Calculated properties

Calculations on a free-standing 0.54 nm thick (100) film of Cu [Fm-3m] (3 atomic layers) with PBEsol on rescaled r²SCAN geometries yield a density of states at the Fermi level of 0.335 states/(eV atom).
With LDA on PBEsol geometries, we obtain for phosphorus atoms randomly occupying silicon lattice sites in titanium disilicide [Fddd] (Si-site fraction 9%, overall site fraction 6.2/100) a density of states at the Fermi level of 0.30 states/(eV atom).
With RPBE on rescaled r²SCAN geometries, we obtain for a free-standing (100) nanofilm (thickness 1.16 nm) of iridium [Fm-3m] (6 layers of atoms, upper face decorated with ordered chlorine adatoms at an areal density of 6.7 nm⁻²) a DOS(EF) normalised by the number of atoms in the conductor of 0.952 states/(eV atom).
With r²SCAN on PBEsol geometries, we obtain for randomly placed Al vacancies in Mo3Al [Pm-3n] (3.1 per 100 lattice sites, or 12% of the Al sites) a density of states at the Fermi level of 0.28 states/(eV atom).
With LDA on PBEsol geometries, we obtain for randomly placed O atoms on N sites in ZrN [Fm-3m] (5.8 per 100 lattice sites, or 12% of the N sites) a density of states at the Fermi level of 0.31 states/(eV atom).
Calculations on germanium atoms randomly occupying silicon lattice sites in moly disilicide [I4/mmm] (Si-site fraction 5%, overall site fraction 3.2/100) with DFT-PBEsol yield a density of states at the Fermi level of 0.086 states/(eV atom).
With LDA on PBEsol geometries, we obtain for germanium atoms randomly occupying silicon lattice sites in nickel monosilicide [Pnma] (Si-site fraction 6%, overall site fraction 3.1/100) a density of states at the Fermi level of 0.27 states/(eV atom).
Calculations on hydrogen atoms inserted at random interstitial positions in scandium trialuminide [Pm-3m] (12.0 for every 100 lattice sites, starting position chosen with an ML potential) with LDA on PBEsol geometries (remark: the interstitials may not be on their most stable site) yield a density of states at the Fermi level of 0.33 states/(eV atom).
With RPBE on rescaled r²SCAN geometries, we obtain for a freestanding 0.96-nm-diameter nanowire oriented along the [0001] direction of dipalladium silicide [P-62m] (modeled as a periodic Pd12Si6 cell of 18 atoms) a density of states at the Fermi level of 0.445 states/(eV atom).
With r²SCAN on PBEsol geometries, we obtain for phosphorus atoms randomly occupying cobalt lattice sites in cobalt metal [P63/mmc] (6.2 per 100 host sites, ferromagnetic initial configuration) (remark: this functional tends to overestimate metals' moments) a density of states at the Fermi level of 0.74 states/(eV atom).